Calculated properties

Within DFT-r2SCAN, tetragonal cadmium diarsenide (CdAs$_2$) (I4$_1$22, no. 98) (uniaxial strain ∥ [110]: -1.6%) is found to have a minimum optical phonon frequency ω$_{min}$ at the Γ point (imaginary modes negative) of 51.01 cm^-1, an isotropic average of the lattice thermal conductivity tensor at 300 K of 3.649 W m-1 K-1, a κ$_L$ (⊥ c, 300 K) of 2.807 W m-1 K-1, a κ$_{ph}$ ∥ c at 300 K of 5.333 W m-1 K-1 and a mean κ$_{lat}$ of the monoisotopic crystal at T = 300 K of 3.675 W m-1 K-1.